Relaxed structures from a DFT study of W on In's site next to interstitial O in InGaZnO4 (P2/m)

They can include metastable forms and reference structures, such as a clean host or a free molecule. Learned potentials proposed many of the starting structures, and made any amorphous part.

A periodic cell (Ga24In23O97WZn24, charge +3), relaxed in HSE06:
169
Lattice="-6.6269 -7.6318 8.5523 -6.6422 7.5823 -8.6074 -3.3892 -9.5682 -8.6349" pbc="T T T"
O -9.939 -1.949 -14.974
O -8.354 -2.929 -12.858
O -10.006 -5.793 -12.756
O -6.693 -5.813 -12.824
O -11.674 -2.9 -12.759
O -10.002 -0.076 -12.835
O -8.326 2.821 -12.643
In -11.697 -4.846 -11.812
In -8.357 -4.841 -11.796
In -10.009 -1.977 -11.781
In -6.739 -1.997 -11.689
In -8.377 0.886 -11.664
O -11.7 -6.707 -10.72
O -10.035 -3.875 -10.701
O -6.758 -3.914 -10.694
O -8.424 -1.055 -10.669
O -8.359 -6.688 -10.596
O -6.769 1.879 -10.478
Ga -10.031 -3.854 -8.85
Zn -11.682 -6.691 -8.749
Ga -8.325 -6.69 -8.693
Zn -5.026 -6.713 -8.688
Zn -13.287 -3.907 -8.71
Zn -6.697 -3.849 -8.738
Zn -8.366 -1.011 -8.69
Ga -13.32 -9.613 -8.643
Ga -14.965 -6.759 -8.618
O -6.727 -7.716 -8.482
Ga -5.051 -1.022 -8.542
Ga -6.712 1.86 -8.537
O -13.35 -7.723 -8.441
O -9.955 -7.648 -8.419
O -8.463 -4.762 -8.419
O -10.105 -2.04 -8.398
O -6.711 3.754 -8.379
O -8.315 0.923 -8.285
O -11.528 -4.753 -8.244
O -5.015 -4.775 -8.248
O -6.664 -1.948 -8.239
O -8.306 -6.689 -6.677
O -13.329 -9.632 -6.521
Ga -9.924 -7.633 -6.452
O -14.982 -6.779 -6.477
O -11.732 -1.017 -6.507
O -5.031 -0.993 -6.484
O -6.686 1.812 -6.479
O -6.772 -9.561 -6.394
O -9.951 -9.507 -6.375
O -11.545 -6.703 -6.365
O -3.41 -3.866 -6.424
O -8.288 -0.953 -6.354
O -9.947 1.891 -6.353
O -8.365 4.684 -6.438
Ga -14.945 -10.556 -6.254
O -4.964 -6.678 -6.283
O -13.201 -3.85 -6.307
O -4.889 4.755 -6.337
Ga -3.326 -7.646 -6.181
Zn -8.327 -4.799 -6.189
O -6.627 -3.812 -6.232
Ga -6.67 -1.915 -6.176
Zn -11.643 -10.554 -6.073
Ga -8.359 -10.489 -6.128
Zn -5.042 -10.509 -6.143
Zn -13.268 -7.701 -6.061
Zn -6.683 -7.636 -6.119
Ga -11.605 -4.844 -6.094
Ga -5.02 -4.796 -6.139
Zn -10.009 -1.925 -6.123
Ga -8.324 0.925 -6.146
Zn -6.628 3.78 -6.103
Zn -3.353 -1.941 -5.991
Zn -4.999 0.926 -5.987
O -10.022 -3.895 -5.943
O -9.36 -7.308 -4.513
O -6.733 -13.381 -4.237
O -5.043 -4.814 -4.152
O -13.285 -1.963 -4.177
O -6.652 -1.874 -4.233
O -8.309 0.954 -4.209
O -9.987 -13.389 -4.078
O -11.665 -10.595 -4.089
O -8.391 -10.473 -4.131
O -13.35 -7.69 -4.073
O -11.666 -4.954 -4.08
O -9.971 -1.809 -4.116
O -10.498 -7.968 -4.028
O -6.776 -7.514 -4.041
O -8.195 -5.031 -4.041
O -3.32 -1.917 -4.036
O -11.613 0.922 -4.045
O -4.96 0.953 -4.042
In -10.005 -3.787 -3.392
In -6.631 -3.74 -3.19
In -11.696 -12.491 -3.117
In -8.345 -12.455 -3.071
In -6.673 -9.596 -3.136
In -4.948 -6.72 -3.14
In -13.312 -3.866 -3.062
In -4.984 -0.956 -3.051
In -8.319 -0.945 -3.094
In -9.957 1.875 -3.061
In -6.649 1.893 -3.07
In -3.336 -3.822 -3.021
In -11.626 -0.983 -3.019
In -1.67 -0.969 -3.016
In -3.318 1.881 -3.026
In -10.087 -9.722 -2.925
In -11.815 -6.763 -2.875
W -8.227 -6.645 -2.947
O -8.392 -8.369 -2.177
O -9.763 -6.029 -2.153
O -11.695 -14.374 -2.11
O -6.69 -11.477 -2.102
O -3.406 -5.755 -2.062
O -11.595 -2.963 -2.138
O -8.345 -2.983 -2.116
O -5.041 -2.891 -2.075
O -6.672 -0.033 -2.09
O -8.339 -14.334 -1.953
O -5.065 -8.595 -2.029
O -6.869 -5.9 -1.963
O -10.004 -11.564 -1.918
O -11.76 -8.726 -1.907
O -1.684 -2.863 -1.899
O -9.944 -0.018 -1.948
O -3.327 -0.026 -1.939
Zn -3.37 -5.732 -0.064
Zn -11.602 -2.917 -0.148
Ga -8.326 -2.939 -0.116
Zn -5.009 -2.866 -0.077
Zn -6.637 -0.06 -0.12
Ga -10.001 -11.518 0.03
Zn -8.34 -8.634 0.035
Ga -5.069 -8.612 -0.044
O -11.69 -6.743 0.007
Zn -9.983 -5.789 0.038
Ga -1.7 -2.871 0.042
Ga -3.34 -0.017 -0.012
O -10.029 -9.616 0.078
O -5.102 -6.729 0.104
O -6.72 -3.91 0.078
O -8.336 -1.075 0.1
O -8.363 -12.454 0.206
O -6.651 -9.551 0.203
Ga -6.684 -5.764 0.186
O -9.901 -3.864 0.218
O -9.947 -15.24 0.283
O -8.276 -6.704 0.321
O -3.314 -3.792 0.317
O -11.54 -0.978 0.267
O -1.74 -0.981 0.253
O -4.927 -0.934 0.314
O -8.323 -2.921 2.111
O -6.694 -5.755 2.173
O -9.906 -5.733 2.224
O -8.246 -8.597 2.252
O -4.947 -2.799 2.29
Ga -9.914 -3.833 2.435
Zn -8.302 -12.425 2.53
Ga -6.63 -9.562 2.517
Ga -8.297 -6.709 2.512
Ga -3.337 -3.803 2.454
Zn -4.977 -6.698 2.61
Zn -6.642 -3.794 2.6
O -8.293 -6.703 4.411
In -6.622 -5.732 5.568
O -6.667 -7.65 6.557
Zn -6.623 -7.629 8.537

A periodic cell (Ga24In23O97WZn24, charge +2, net moment 1 μB), relaxed in HSE06:
169
Lattice="-6.6269 -7.6318 8.5523 -6.6422 7.5823 -8.6074 -3.3892 -9.5682 -8.6349" pbc="T T T"
O -9.997 -1.945 -14.913
O -7.963 -2.557 -13.068
O -6.683 -5.784 -12.814
O -13.174 -5.71 -12.79
O -10.42 -5.939 -12.74
O -8.313 2.819 -12.659
O -9.674 -3.711 -12.42
W -11.528 -4.762 -11.797
In -8.21 -4.89 -11.672
In -9.955 -1.815 -11.744
In -8.311 0.929 -11.656
O -11.778 -6.585 -10.751
O -8.428 -6.713 -10.652
O -6.708 -3.851 -10.677
O -8.352 -1.024 -10.663
O -10.662 -4.268 -10.328
Ga -13.329 -9.598 -8.66
Ga -6.75 -9.574 -8.652
Zn -11.708 -6.723 -8.741
Zn -5.067 -6.714 -8.712
Zn -13.321 -3.938 -8.736
Zn -6.719 -3.861 -8.656
Zn -8.357 -1.019 -8.651
Ga -8.42 -6.727 -8.641
O -8.479 -4.839 -8.567
Ga -11.66 -1.079 -8.645
Ga -6.689 1.843 -8.587
O -13.395 -7.713 -8.513
O -6.808 -7.689 -8.488
O -10.064 -2.08 -8.53
Ga -5.022 -0.997 -8.537
O -10.012 -7.646 -8.404
Ga -10.112 -3.944 -8.407
O -6.715 3.734 -8.386
O -5.004 -4.781 -8.315
O -6.635 -1.921 -8.313
O -8.294 0.925 -8.288
O -11.71 -4.867 -8.107
O -13.329 -9.597 -6.597
O -6.748 -9.565 -6.466
O -15.013 -6.787 -6.5
O -8.418 -6.726 -6.506
O -11.674 -1.075 -6.496
O -8.338 4.715 -6.497
Ga -14.976 -10.533 -6.359
O -9.933 -9.537 -6.36
O -4.994 -6.679 -6.355
O -10.036 -3.904 -6.418
O -3.418 -3.894 -6.443
O -6.651 -3.831 -6.373
O -8.286 -0.97 -6.353
O -5.065 -1.027 -6.426
O -6.712 1.84 -6.423
O -11.595 -6.744 -6.273
O -13.282 -3.832 -6.282
O -9.909 1.907 -6.288
Zn -5.055 -10.508 -6.183
Ga -3.364 -7.633 -6.188
Ga -5.024 -4.798 -6.151
O -4.939 4.771 -6.243
Zn -11.663 -10.527 -6.074
Ga -8.324 -10.519 -6.148
Zn -13.318 -7.702 -6.054
Ga -9.989 -7.671 -6.102
Zn -6.711 -7.644 -6.057
Ga -11.686 -4.851 -6.102
Zn -3.339 -1.951 -6.058
Ga -6.67 -1.944 -6.128
Ga -8.307 0.92 -6.116
Zn -4.996 0.924 -6.052
Zn -6.645 3.784 -6.145
Zn -8.331 -4.825 -5.992
Zn -9.982 -1.956 -6.008
O -8.343 -10.526 -4.185
O -9.956 -7.67 -4.172
O -3.371 -7.605 -4.225
O -11.636 -4.809 -4.184
O -5.034 -4.79 -4.209
O -6.677 -1.953 -4.195
O -13.282 -1.942 -4.201
O -8.325 0.882 -4.16
O -9.967 -13.382 -4.133
O -5.336 -10.782 -4.128
O -11.607 -10.508 -4.087
O -6.671 -7.666 -4.068
O -13.261 -7.643 -4.066
O -9.954 -1.949 -4.055
O -3.313 -1.919 -4.077
O -11.588 0.919 -4.098
O -4.993 0.945 -4.063
O -8.304 -4.806 -4.045
In -11.617 -12.436 -3.124
In -8.328 -12.445 -3.12
In -9.976 -9.575 -3.073
In -11.62 -6.697 -3.078
In -5.032 -6.678 -3.1
In -13.299 -3.857 -3.103
In -9.976 -3.857 -3.052
In -6.661 -3.847 -3.057
In -3.349 -3.835 -3.079
In -11.626 -0.99 -3.079
In -4.995 -0.994 -3.092
In -1.678 -0.97 -3.056
In -9.963 1.873 -3.08
In -3.313 1.855 -3.084
In -6.74 -9.569 -3.033
In -13.202 -9.519 -2.99
In -8.324 -6.71 -3.026
In -8.318 -1.018 -3.039
In -6.685 1.796 -3.023
O -11.71 -14.358 -2.15
O -6.584 -11.65 -2.136
O -9.997 -5.763 -2.051
O -3.38 -5.765 -2.084
O -11.659 -2.909 -2.091
O -5.013 -2.899 -2.078
O -8.365 -14.336 -2.019
O -9.972 -11.489 -1.98
O -4.993 -8.681 -2.046
O -8.351 -8.638 -2.037
O -13.293 -5.761 -1.967
O -6.663 -0.076 -2.049
O -9.96 -0.031 -1.957
O -3.339 -0.02 -1.957
O -11.589 -8.593 -1.934
O -6.648 -5.757 -1.942
O -8.308 -2.916 -1.938
O -1.684 -2.869 -1.935
Ga -8.361 -14.34 -0.066
Zn -9.978 -5.758 -0.07
Zn -3.349 -5.746 -0.102
Zn -11.629 -2.919 -0.138
Zn -4.985 -2.883 -0.098
Ga -10.018 -11.498 -0.033
Zn -8.321 -8.632 -0.045
Ga -6.653 -5.771 0.003
Ga -8.304 -2.901 0.003
Ga -1.699 -2.875 -0.008
Zn -6.633 -0.034 -0.047
O -8.399 -12.465 0.145
O -10.046 -9.619 0.193
O -6.605 -9.589 0.209
O -5.045 -6.783 0.151
O -11.699 -6.745 0.198
O -6.691 -3.88 0.207
O -8.34 -1.027 0.157
O -1.742 -0.976 0.196
O -9.97 -15.259 0.252
O -8.265 -6.678 0.294
O -9.925 -3.804 0.315
O -3.293 -3.815 0.31
O -11.583 -0.965 0.275
O -4.928 -0.959 0.327
O -6.665 -5.78 2.13
O -8.232 -8.584 2.215
O -9.896 -5.714 2.248
O -8.326 -2.895 2.154
O -4.881 -2.833 2.33
Ga -8.278 -6.693 2.424
Ga -9.93 -3.826 2.414
Zn -8.336 -12.43 2.509
Ga -6.636 -9.557 2.479
Zn -4.97 -6.71 2.525
Zn -6.613 -3.831 2.511
Ga -3.274 -3.797 2.458
O -8.294 -6.704 4.365
In -6.635 -5.731 5.488
O -6.666 -7.634 6.498
Zn -6.658 -7.616 8.455

A periodic cell (Ga24In23O97WZn24, charge +1), relaxed in HSE06:
169
Lattice="-6.6269 -7.6318 8.5523 -6.6422 7.5823 -8.6074 -3.3892 -9.5682 -8.6349" pbc="T T T"
O -9.945 -1.936 -14.954
O -13.361 -5.789 -12.823
O -6.728 -5.821 -12.789
O -8.379 -2.951 -12.827
O -10.025 -0.067 -12.804
O -10.01 -5.788 -12.698
O -11.652 -2.916 -12.724
O -8.302 2.821 -12.642
In -11.687 -4.837 -11.723
In -8.373 -4.842 -11.687
In -10.006 -1.979 -11.716
In -6.729 -1.99 -11.725
In -8.382 0.896 -11.614
O -11.719 -6.725 -10.693
O -6.76 -3.89 -10.66
O -8.398 -1.058 -10.654
O -8.374 -6.735 -10.558
O -10.032 -3.868 -10.607
Zn -11.699 -6.708 -8.694
Zn -5.06 -6.715 -8.658
Ga -10.016 -3.862 -8.689
Zn -6.713 -3.87 -8.692
Zn -8.338 -1.017 -8.683
Ga -13.35 -9.617 -8.642
Ga -8.408 -6.748 -8.616
Ga -5.038 -1.014 -8.602
Ga -6.667 1.843 -8.597
Ga -8.32 4.705 -8.579
O -13.409 -7.736 -8.464
O -6.757 -7.722 -8.45
O -10.024 -7.684 -8.367
O -8.438 -4.83 -8.44
O -10.074 -2 -8.402
O -6.709 3.725 -8.407
O -4.988 -4.767 -8.291
O -11.612 -4.734 -8.333
O -6.633 -1.94 -8.26
O -8.269 0.926 -8.318
O -8.423 -6.761 -6.628
O -13.367 -9.63 -6.515
O -9.921 -9.62 -6.473
O -15.033 -6.753 -6.511
O -11.642 -6.625 -6.464
O -11.702 -1.021 -6.478
O -6.688 1.829 -6.453
O -6.735 -9.563 -6.384
O -10.01 -3.891 -6.356
O -3.404 -3.864 -6.429
O -5.041 -1.013 -6.445
O -8.335 4.687 -6.433
O -4.994 -6.67 -6.31
O -13.236 -3.828 -6.32
O -6.631 -3.837 -6.288
O -8.262 -0.952 -6.34
O -9.908 1.886 -6.347
O -4.903 4.752 -6.332
Ga -14.965 -10.556 -6.214
Ga -8.316 -10.516 -6.185
Ga -10.078 -7.718 -6.173
Ga -11.62 -4.787 -6.179
Ga -6.652 -1.938 -6.156
Zn -11.662 -10.546 -6.095
Zn -5.023 -10.511 -6.108
Zn -13.306 -7.69 -6.089
Zn -6.736 -7.627 -6.064
Ga -3.357 -7.636 -6.144
Zn -8.335 -4.864 -6.074
Ga -5.005 -4.786 -6.127
Zn -9.98 -1.941 -6.097
Ga -8.289 0.921 -6.121
Zn -3.348 -1.934 -6.027
Zn -4.996 0.913 -6.018
Zn -6.626 3.767 -6.044
O -10.995 -8.254 -4.545
O -9.058 -7.137 -4.391
O -8.376 -10.439 -4.184
O -11.574 -4.884 -4.172
O -4.992 -4.784 -4.164
O -13.27 -1.97 -4.194
O -6.649 -1.911 -4.206
O -8.308 0.933 -4.182
O -9.995 -13.39 -4.085
O -11.761 -10.728 -4.136
O -13.509 -7.689 -4.127
O -9.945 -1.914 -4.099
O -3.303 -1.904 -4.053
O -11.596 0.919 -4.063
O -6.654 -7.532 -3.988
O -8.198 -4.851 -3.985
O -4.97 0.946 -4.048
In -10.147 -9.637 -3.219
In -11.758 -6.827 -3.214
In -9.958 -3.823 -3.152
In -11.704 -12.505 -3.062
In -8.368 -12.419 -3.088
In -6.658 -9.564 -3.15
In -4.949 -6.687 -3.071
In -13.277 -3.887 -3.082
In -6.611 -3.771 -3.095
In -3.316 -3.81 -3.054
In -11.613 -1 -3.061
In -8.306 -0.969 -3.072
In -4.98 -0.961 -3.064
W -8.269 -6.673 -2.957
In -1.654 -0.969 -3.038
In -9.961 1.877 -3.045
In -6.649 1.88 -3.026
In -3.331 1.876 -3.024
O -11.698 -14.392 -2.096
O -6.727 -11.438 -2.121
O -8.387 -8.36 -2.115
O -9.79 -5.952 -2.117
O -11.614 -2.956 -2.106
O -4.997 -2.884 -2.064
O -6.657 -0.055 -2.061
O -8.361 -14.318 -1.97
O -10.013 -11.449 -1.994
O -11.695 -8.664 -1.979
O -5.044 -8.611 -1.979
O -13.263 -5.799 -1.997
O -6.765 -5.809 -1.984
O -3.379 -5.725 -2.033
O -8.316 -2.917 -1.997
O -9.956 -0.04 -1.958
O -1.659 -2.867 -1.915
O -3.305 -0.027 -1.948
Zn -6.687 -11.457 -0.131
Zn -11.616 -2.919 -0.107
Zn -4.977 -2.88 -0.077
Zn -6.627 -0.056 -0.063
Ga -8.367 -14.334 -0.018
Ga -10.012 -11.481 -0.044
Zn -8.341 -8.613 -0.015
Ga -5.042 -8.612 -0.028
Zn -9.979 -5.785 -0.011
Zn -3.336 -5.733 -0.036
Ga -8.326 -2.92 -0.03
Ga -3.311 -0.012 -0.02
O -8.396 -12.438 0.15
O -10.032 -9.595 0.138
O -11.675 -6.758 0.125
O -5.072 -6.723 0.136
Ga -6.667 -5.751 0.086
O -6.694 -3.885 0.125
O -9.917 -3.862 0.214
O -8.363 -1.049 0.152
O -1.719 -0.99 0.242
O -9.977 -15.254 0.268
O -6.645 -9.525 0.254
O -8.26 -6.681 0.299
O -3.282 -3.794 0.33
O -11.565 -0.984 0.274
O -4.874 -0.957 0.3
O -6.68 -5.754 2.149
O -8.34 -2.947 2.099
O -9.896 -5.727 2.235
O -8.245 -8.569 2.254
O -4.915 -2.829 2.301
Zn -8.317 -12.415 2.529
Ga -6.634 -9.54 2.482
Ga -8.281 -6.687 2.491
Ga -9.931 -3.843 2.478
Ga -3.3 -3.807 2.479
Zn -4.971 -6.684 2.579
Zn -6.636 -3.805 2.583
O -8.283 -6.691 4.403
In -6.62 -5.733 5.553
O -6.648 -7.656 6.533
Zn -6.623 -7.626 8.52

A periodic cell (Ga24In23O97WZn24, net moment 1 μB), relaxed in HSE06:
169
Lattice="-6.6269 -7.6318 8.5523 -6.6422 7.5823 -8.6074 -3.3892 -9.5682 -8.6349" pbc="T T T"
O -9.967 -1.94 -14.916
O -7.993 -2.701 -12.895
O -6.704 -5.765 -12.826
O -13.227 -5.725 -12.821
O -10.023 -3.927 -12.82
O -10.007 -0.087 -12.828
O -8.309 2.803 -12.649
In -9.924 -2.017 -11.854
W -11.555 -4.783 -11.828
In -8.321 -4.727 -11.846
In -8.332 0.883 -11.649
O -11.77 -6.557 -10.713
O -8.402 -6.621 -10.674
O -6.729 -3.878 -10.681
O -8.387 -1.054 -10.68
O -10.297 -4.026 -10.488
Zn -11.699 -6.714 -8.725
Ga -8.399 -6.702 -8.699
Zn -5.06 -6.715 -8.701
Zn -13.314 -3.924 -8.737
Zn -6.71 -3.863 -8.696
Ga -11.648 -1.067 -8.681
Zn -8.351 -1.016 -8.693
Ga -13.342 -9.607 -8.631
Ga -6.735 -9.574 -8.62
Ga -10.082 -3.914 -8.561
Ga -6.69 1.853 -8.56
O -13.393 -7.71 -8.499
O -6.801 -7.679 -8.494
O -9.983 -7.636 -8.455
Ga -5.028 -0.997 -8.546
O -8.442 -4.837 -8.441
O -10.055 -2.034 -8.422
O -6.713 3.738 -8.399
O -4.995 -4.778 -8.299
O -6.634 -1.925 -8.298
O -8.292 0.917 -8.299
O -11.667 -4.828 -8.186
O -13.319 -9.593 -6.592
O -6.739 -9.571 -6.495
O -15.01 -6.778 -6.492
O -8.41 -6.752 -6.479
O -11.7 -1.056 -6.466
O -6.71 1.84 -6.451
O -8.353 4.711 -6.518
O -9.933 -9.524 -6.383
O -10.04 -3.896 -6.432
O -3.409 -3.887 -6.43
O -5.058 -1.017 -6.42
O -11.584 -6.723 -6.33
O -4.987 -6.683 -6.349
O -13.268 -3.825 -6.317
O -6.626 -3.825 -6.342
O -8.268 -0.963 -6.332
O -9.905 1.898 -6.302
O -4.917 4.763 -6.272
Ga -14.938 -10.526 -6.199
Ga -3.355 -7.638 -6.17
Zn -11.66 -10.53 -6.076
Ga -8.319 -10.511 -6.134
Zn -13.309 -7.696 -6.061
Ga -9.984 -7.662 -6.099
Ga -11.654 -4.824 -6.14
Zn -8.338 -4.821 -6.065
Ga -5.015 -4.8 -6.141
Zn -9.984 -1.955 -6.061
Ga -6.663 -1.942 -6.129
Ga -8.297 0.919 -6.089
Zn -5.03 -10.531 -6.047
Zn -6.707 -7.657 -6.045
Zn -3.342 -1.944 -6.042
Zn -5.005 0.933 -6.027
Zn -6.66 3.813 -6.015
O -8.391 -10.519 -4.188
O -9.981 -7.666 -4.175
O -11.648 -4.809 -4.199
O -5.013 -4.815 -4.199
O -13.297 -1.951 -4.179
O -6.663 -1.955 -4.189
O -9.979 -13.377 -4.117
O -5.493 -10.692 -4.115
O -11.587 -10.521 -4.097
O -6.678 -7.656 -4.059
O -13.256 -7.617 -4.082
O -8.305 -4.8 -4.079
O -9.967 -1.945 -4.075
O -3.304 -1.921 -4.062
O -8.349 0.849 -4.147
O -11.589 0.926 -4.079
O -7.095 3.426 -4.11
O -4.985 0.932 -4.043
In -11.654 -12.435 -3.114
In -8.325 -12.43 -3.12
In -9.992 -9.576 -3.068
In -11.636 -6.692 -3.067
In -8.327 -6.697 -3.057
In -5.005 -6.73 -3.088
In -13.302 -3.868 -3.07
In -9.982 -3.854 -3.085
In -6.655 -3.862 -3.08
In -3.342 -3.846 -3.066
In -11.623 -0.989 -3.065
In -8.324 -1.024 -3.051
In -4.986 -0.995 -3.077
In -9.945 1.883 -3.066
In -3.34 1.904 -3.063
In -6.747 -9.55 -2.97
In -13.227 -9.533 -3.048
In -1.683 -0.958 -3.014
In -6.668 1.793 -2.949
O -11.704 -14.356 -2.139
O -6.571 -11.642 -2.116
O -9.996 -5.757 -2.067
O -3.377 -5.772 -2.078
O -11.65 -2.914 -2.078
O -5.014 -2.909 -2.079
O -8.359 -14.326 -2.01
O -9.978 -11.489 -1.967
O -4.944 -8.681 -2.04
O -8.378 -8.615 -2.032
O -13.301 -5.772 -1.957
O -6.648 -5.763 -1.95
O -8.307 -2.924 -1.955
O -6.665 -0.095 -2.037
O -11.614 -8.605 -1.944
O -1.691 -2.872 -1.923
O -9.959 -0.032 -1.941
O -3.344 -0.003 -1.941
Ga -8.356 -14.336 -0.061
Zn -9.977 -5.76 -0.082
Zn -3.343 -5.752 -0.09
Zn -11.631 -2.905 -0.095
Zn -4.985 -2.883 -0.094
Ga -10.013 -11.496 -0.029
Zn -8.322 -8.622 -0.036
Ga -6.654 -5.769 -0.008
Ga -8.303 -2.904 -0.012
Ga -1.694 -2.871 0.025
Zn -6.629 -0.032 -0.032
O -8.395 -12.459 0.159
O -10.048 -9.614 0.195
O -6.602 -9.566 0.181
O -5.051 -6.772 0.157
O -11.691 -6.748 0.181
O -6.692 -3.883 0.196
O -8.337 -1.034 0.157
O -1.73 -0.974 0.18
O -9.964 -15.253 0.255
O -8.264 -6.672 0.3
O -9.912 -3.816 0.305
O -3.3 -3.82 0.301
O -11.572 -0.968 0.306
O -4.926 -0.961 0.317
O -6.669 -5.773 2.144
O -8.319 -2.899 2.147
O -8.231 -8.582 2.221
O -9.896 -5.722 2.251
O -4.893 -2.827 2.312
Ga -8.278 -6.689 2.446
Ga -9.922 -3.832 2.413
Zn -8.323 -12.426 2.524
Ga -6.634 -9.55 2.507
Zn -4.971 -6.704 2.542
Zn -6.615 -3.826 2.53
Ga -3.282 -3.8 2.462
O -8.301 -6.696 4.384
In -6.634 -5.726 5.507
O -6.658 -7.63 6.522
Zn -6.635 -7.634 8.507

A periodic cell (Ga24In23O97WZn24, charge +1), relaxed in HSE06:
169
Lattice="-6.6269 -7.6318 8.5523 -6.6422 7.5823 -8.6074 -3.3892 -9.5682 -8.6349" pbc="T T T"
O -9.945 -1.937 -14.956
O -13.361 -5.789 -12.825
O -6.728 -5.821 -12.79
O -8.379 -2.951 -12.829
O -10.025 -0.067 -12.805
O -10.01 -5.789 -12.7
O -11.651 -2.917 -12.726
O -8.302 2.821 -12.643
In -11.687 -4.837 -11.724
In -8.373 -4.842 -11.689
In -10.006 -1.979 -11.717
In -6.729 -1.99 -11.727
In -8.382 0.895 -11.615
O -11.719 -6.726 -10.694
O -6.76 -3.89 -10.661
O -8.398 -1.059 -10.656
O -8.374 -6.736 -10.559
O -10.032 -3.869 -10.608
Zn -11.699 -6.708 -8.696
Zn -5.06 -6.715 -8.66
Ga -10.016 -3.863 -8.691
Zn -6.713 -3.87 -8.693
Zn -8.338 -1.017 -8.684
Ga -13.35 -9.618 -8.643
Ga -8.408 -6.749 -8.617
Ga -5.038 -1.014 -8.603
Ga -6.667 1.843 -8.599
Ga -8.32 4.704 -8.58
O -13.409 -7.737 -8.466
O -6.757 -7.723 -8.452
O -10.024 -7.685 -8.369
O -8.438 -4.83 -8.441
O -10.074 -2 -8.403
O -6.709 3.724 -8.409
O -4.988 -4.768 -8.292
O -11.612 -4.735 -8.335
O -6.632 -1.94 -8.261
O -8.269 0.926 -8.319
O -8.423 -6.761 -6.629
O -13.367 -9.631 -6.516
O -9.921 -9.62 -6.474
O -15.033 -6.753 -6.512
O -11.642 -6.625 -6.466
O -11.702 -1.021 -6.479
O -6.688 1.829 -6.455
O -6.735 -9.563 -6.385
O -10.01 -3.892 -6.357
O -3.404 -3.865 -6.431
O -5.041 -1.013 -6.447
O -8.335 4.687 -6.434
O -4.994 -6.67 -6.311
O -13.236 -3.828 -6.321
O -6.631 -3.837 -6.29
O -8.262 -0.952 -6.342
O -9.908 1.886 -6.349
O -4.903 4.752 -6.334
Ga -14.965 -10.556 -6.216
Ga -8.316 -10.517 -6.187
Ga -10.078 -7.718 -6.174
Ga -11.62 -4.788 -6.18
Ga -6.652 -1.938 -6.158
Zn -11.662 -10.546 -6.097
Zn -5.022 -10.511 -6.11
Zn -13.306 -7.691 -6.09
Zn -6.736 -7.627 -6.065
Ga -3.357 -7.636 -6.146
Zn -8.335 -4.864 -6.076
Ga -5.005 -4.787 -6.128
Zn -9.98 -1.942 -6.098
Ga -8.289 0.921 -6.122
Zn -3.348 -1.934 -6.029
Zn -4.996 0.913 -6.019
Zn -6.626 3.767 -6.045
O -10.995 -8.254 -4.546
O -9.056 -7.142 -4.392
O -8.376 -10.439 -4.185
O -11.574 -4.884 -4.173
O -4.992 -4.785 -4.166
O -13.27 -1.97 -4.196
O -6.649 -1.911 -4.208
O -8.308 0.933 -4.184
O -9.995 -13.39 -4.087
O -11.761 -10.729 -4.138
O -13.509 -7.69 -4.128
O -9.945 -1.914 -4.101
O -3.303 -1.904 -4.055
O -11.596 0.918 -4.065
O -6.652 -7.533 -3.989
O -8.198 -4.853 -3.987
O -4.97 0.946 -4.05
In -10.147 -9.637 -3.221
In -6.658 -9.565 -3.151
In -11.758 -6.827 -3.215
In -9.958 -3.824 -3.153
In -11.704 -12.505 -3.063
In -8.368 -12.419 -3.089
In -4.949 -6.687 -3.072
In -13.277 -3.888 -3.084
In -6.611 -3.772 -3.097
In -3.316 -3.81 -3.055
In -11.613 -1.001 -3.063
In -8.306 -0.97 -3.073
In -4.98 -0.961 -3.065
W -8.268 -6.674 -2.958
In -1.654 -0.969 -3.04
In -9.961 1.877 -3.046
In -6.649 1.879 -3.028
In -3.331 1.876 -3.025
O -11.698 -14.393 -2.097
O -6.727 -11.438 -2.122
O -8.386 -8.361 -2.115
O -9.79 -5.954 -2.119
O -11.614 -2.956 -2.107
O -4.997 -2.885 -2.065
O -6.657 -0.056 -2.062
O -8.361 -14.319 -1.971
O -10.013 -11.449 -1.996
O -11.695 -8.665 -1.981
O -5.044 -8.612 -1.981
O -13.263 -5.799 -1.999
O -6.765 -5.809 -1.986
O -3.378 -5.725 -2.034
O -8.316 -2.918 -1.999
O -9.956 -0.04 -1.959
O -1.659 -2.868 -1.917
O -3.305 -0.027 -1.949
Zn -6.687 -11.457 -0.132
Zn -11.616 -2.919 -0.108
Zn -4.977 -2.88 -0.078
Zn -6.627 -0.056 -0.065
Ga -8.367 -14.334 -0.019
Ga -10.012 -11.481 -0.045
Zn -8.34 -8.613 -0.016
Ga -5.041 -8.612 -0.029
Zn -9.979 -5.785 -0.013
Zn -3.336 -5.733 -0.037
Ga -8.326 -2.921 -0.031
Ga -3.311 -0.012 -0.021
O -8.396 -12.439 0.148
O -10.032 -9.595 0.136
O -11.675 -6.759 0.123
O -5.072 -6.724 0.135
Ga -6.667 -5.752 0.085
O -6.694 -3.885 0.124
O -9.917 -3.862 0.212
O -8.363 -1.05 0.15
O -1.719 -0.991 0.241
O -9.977 -15.255 0.266
O -6.645 -9.526 0.253
O -8.26 -6.681 0.298
O -3.282 -3.795 0.328
O -11.565 -0.984 0.272
O -4.874 -0.957 0.299
O -6.679 -5.754 2.147
O -8.341 -2.947 2.098
O -9.896 -5.727 2.234
O -8.245 -8.57 2.252
O -4.915 -2.829 2.299
Zn -8.317 -12.415 2.527
Ga -6.634 -9.54 2.48
Ga -8.281 -6.687 2.489
Ga -9.931 -3.843 2.476
Ga -3.3 -3.807 2.477
Zn -4.971 -6.685 2.578
Zn -6.636 -3.805 2.581
O -8.283 -6.691 4.402
In -6.62 -5.734 5.552
O -6.648 -7.656 6.532
Zn -6.623 -7.626 8.518
